DFT results

## disordered RuO2 layer on Ru(0001) with 3.8 OH per nm² (a model of ruthenium's native oxide) versus amorphous SiO2 with 4.1 OH per nm², initial uptake of tetrakis(ethylmethylamido)hafnium with no inhibitor, P_prec = 10 Pa
transition-state theory on optB88-vdW//r2SCAN+rVV10 (no better than guessing on published processes) results
remark: r2SCAN+rVV10 missed its lab check on sticking probabilities; first steps on ideal surfaces, not a film's selectivity; one patch of a glass that a learned potential made; the slab has a lower form; this approach missed its lab check on selectivity; uptake on SiO2 may be too high; uptake on oxidised Ru may be too high
log10 of the uptake rate on oxidised Ru over that on SiO2 (150 °C): 0.0
log10 of the uptake rate on oxidised Ru over that on SiO2 (250 °C): 0.0
log10 of the uptake rate on oxidised Ru over that on SiO2 (350 °C): 0.0